First-principles data

Compound; Space group; Method; Formation energy [eV per atom]; lab value
PbFe4TeO9; Pmc21; r2SCAN+U; -1.53; -
SrHfSnS5; C2/m; DFT (r2SCAN); -1.47; -
calcium dichloride; Fm-3m; DFT (r2SCAN); -2.69; CaCl2 (Pnnm): formation enthalpy = -795 kJ/mol (standard enthalpy, from Born-Haber cycle data)
SrScO; Cmcm; DFT (r2SCAN); -1.90; -